Computed values

| Formula | Space group | Functional | Spin magnetic moment of Rh [μB] |
|---|---|---|---|
| pyrite-type RhSe2 | Pa-3 | LAK | 0.00 |